Computed values

monoclinic thallium sulfide (Tl3S2) (P21/m, #11), start: r²SCAN by G0W0@r2SCAN => minimum over k of E_c(k) − E_v(k) in r2SCAN-based G0W0 1.45 eV, r2SCAN-based G0W0 direct–fundamental gap difference 0.13 eV